DFT results

We ran HSE06 on trigonal ThZnTeO<sub>6</sub> (P312, no. 149) and found that its theoretical band-gap energy is 4.9 eV.